Calculated properties

When the (11-20) Pt2SnU surface (space group P63/mmc) (film thickness 6.2 Å) is calculated with DFT-PBEsol, the vacuum work function is 3.97 eV.